## monoclinic Ga<sub>2</sub>O<sub>3</sub>, Be-Cl pair (Be<sub>Ga</sub>–Cl<sub>O</sub>), minimum-energy configuration at every charge state
HSE06 results
remark: the spin is unsure; not checked against measurements
ε(+2/+1) − E<sub>v</sub>: 0.34 eV
∂(ε(+2/+1) − E<sub>VBM</sub>)/∂P: 1 meV/GPa
pressure dependence of the (+2/+1) level depth below E<sub>C</sub>, d(E<sub>C</sub> − E<sub>T</sub>)/dP: 46 meV/GPa

## reaction of SiHCl<sub>3</sub> with HBr to form SiHBrCl<sub>2</sub> and HCl in the gas phase
PW6B95-D3(BJ)//ωB97X-D3(BJ) results
remark: the same calculation in ωB97M-V missed its lab check on activation energies
activation enthalpy at 298 K relative to the separated reactants on the singlet surface: 147.5 kJ mol⁻¹

## amorphous Ta2O5 with 4.7 OH per nm², C atom (in C7H12HfNO; bonded to H, 2 C and Hf; one of 5 alike) of the adsorbed product of the step O-Hf(C5H5)(NMe2)2* + H2O → O-Hf(C5H5)(NMe2)(OH)* + HNMe2 (earlier: HfCp(NMe2)3 binds at O-H and loses NMe2 as HNMe2), coverage 0.79 per nm²
r²SCAN on r²SCAN+rVV10 geometries results
remark: one small patch, and a learned potential made the glass; the surface is metastable, as it has a lower form; the product may have lower forms
ground-state q<sub>Bader</sub>(C): -0.25 e
Bader charge on core-ionised C, counting the hole's positive charge: -1.27 e
change in adsorbate Bader electron population from the ground state to the core-hole state (overestimates electron transfer): 0.15
peak-to-peak variation of the initial-state carbon 1s shift among like atoms: 0.12 eV

## V_O–H pair near the Al<sub>2</sub>O<sub>3</sub>/GaN(0001) heterointerface, 4.8 Å deep in a-Al<sub>2</sub>O<sub>3</sub> on Ga-face GaN (0001), interface 1
HISS results
remark: one site in one model; shallow levels aren't counted; the passivant doesn't stay bonded at the defect; includes a wider rearrangement of the stack
thermodynamically stable charge state for E<sub>F</sub> at the GaN valence band maximum: 3 e
stable charge state at the CBM of GaN: -1 e